Simulation summary

* Ca3FeCl8 (space group C222): r2SCAN+U+rVV10 cell volume per atom 27.6 Å^3/atom